First-principles data

Task: estimate the r2SCAN+rVV10 result for a (0001)-oriented surface of aluminum(III) oxide (Al₂O₃) in P3̄m1.
Answer: ionization potential (IP) 9.04 eV